First-principles data

Task: estimate the r²SCAN+rVV10 result for a single Pd atom adsorbed on monolayer MoSe$_2$.
Answer: distance to the nearest Se atom (at the easiest hop's saddle) 2.43 Å, height above the clean surface's outermost atom (at the easiest hop's saddle) 1.74 Å, Bader charge (at the easiest hop's saddle) 0.09 e and magnitude of its Hirshfeld spin moment (at the easiest hop's saddle) 0.00 μB

Q: What does r²SCAN+rVV10 give for a single Bi atom adsorbed on monolayer WSe$_2$?
A: The distance to the nearest Se atom (at the easiest hop's saddle) is 3.63 Å, the height above the clean surface's outermost atom (at the easiest hop's saddle) is 3.23 Å, the Bader charge (at the easiest hop's saddle) is 0.07 e and the magnitude of its Hirshfeld spin moment (at the easiest hop's saddle) is 2.69 μB.